First-principles data

NH4MgPO4·6H2O (#31), Li(Mg) by r2SCAN+rVV10 with HSE06 band edges (remark: further charges may be stable) → zero-phonon line for electron capture in charge state 0 4.43 eV, relaxation energy for electron capture in charge state 0 2.42 eV, mean phonon energy Eph for capture of an electron by the 0 charge state 151 meV, lower limit of the Huang-Rhys parameter for electron capture at q = 0 16.0, classical barrier for electron capture by multiphonon emission at a center of charge 0 0.41 eV, photoluminescence peak energy for radiative recombination of a conduction-band electron with the defect in charge state 0 2.00 eV